Compound & Space group & Method & Bulk modulus [GPa] \\
\hline
LiGaTe2 (lithium gallium telluride) & P-4m2 & r2SCAN+rVV10 & 34 \\
Ag2SbAsO6 & Imma & r2SCAN & 165 \\
MgPt2O6H2 & P6_3/m & r2SCAN & 43 \\
Ti3Hf2MgN6 & C2/m & r2SCAN & 263 \\
MgZnGe2AsP3 & P1 & r2SCAN+rVV10 & 76 \\
Th3CeO8 & Pmmm & r2SCAN & 197 \\
GeAs2O7 & C2 & r2SCAN+rVV10 & 112 \\
Sc2Te3 (scandium(III) telluride) & P2/m & r2SCAN+rVV10 & 38 \\